Crystal	Method	Mismatch between the occupied Rh d states and those of Cu [eV]
pyrite-type RhTe2	r2SCAN+rVV10	0.42